Computed values

crystal	system	theory	remark	ionisation energy of the positively polarised face [eV]	IE of the P⁻ face [eV]	electron affinity of the positive polar surface [eV]	depth of the conduction band minimum below the vacuum level of the negative polar face [eV]	calculated electronic band gap (counting any surface states) [eV]
free-standing (111) slab of polar orthorhombic (Pca21) Hf0.5Zr0.5O2 with 6 cation layers	adsorbate-free, polar along c, Hf and Zr ordered in alternate layers	one-shot HSE06 on r²SCAN+rVV10 orbitals and geometries	not checked against measurements; the k-mesh can miss a band edge	5.65	7.95	2.03	4.34	3.6